[r2SCAN] monoclinic HfO2 (space group P21/c), Mg on Hf's site next to a vacancy of O, charge -2, on the O site with 4 Hf at 2.14 to 2.25 Å, atom: Hf with 6 O at 2.07 to 2.22 Å, 2.1 Å from the defect (remark: the vacancy's electrons may be shared out unevenly): Bader charge of Hf (ground state) = 2.08 e, change in the Bader charge of Hf (from the perfect crystal) = -0.57 e
[r2SCAN] amorphous HfO2 film with TiN(001) top and bottom electrodes and 5.2 × 10¹⁴ cm⁻² of extra oxygen, Hf atom (bonded to 7 O at 2.07 to 2.36 Å; 2.9 Å from the defect's centre; 2.7 Å into the amorphous HfO2 from the electrode's outer plane) at O on N's site (in the electrode's outer plane) in a stack (remark: one small model of the interface; the stack has a lower, rebuilt form): Bader charge of Hf (ground state) = 2.73 e, gain of electrons on the atom with a core hole (in the bands within about 1 eV of the Fermi level) = 0.25
[r2SCAN on r2SCAN+rVV10 geometries] β-Si3N4(0001) with 6.0 NH2 and 6.0 NH per nm², Hf atom (bonded to 4 F, and to N of the surface) of intact adsorbed HfF4, coverage 0.67 per nm²: Bader charge of Hf (ground state) = 2.69 e
[r2SCAN on r2SCAN+rVV10 geometries] amorphous SiO2 with 4.1 OH groups/nm², Hf atom (in Br2Hf; bonded to 2 Br, and to 2 O of the surface) of the adsorbed product of the step O-H* + O-HfBr3* → (O)2HfBr2* + HBr (earlier: HfBr4 binds at O-H and loses Br as HBr), adsorbed at a surface density of 0.69 × 10¹⁴ per cm² (remark: one small patch, and a learned potential made the glass; the surface is metastable, as it has a lower form; the product may have lower forms): Bader charge of Hf (ground state) = 2.41 e, Bader charge of Hf (with the core hole, counting its charge) = 2.45 e, adsorbate's gain of Bader electrons with the core hole (which overstates the charge transfer) = 0.40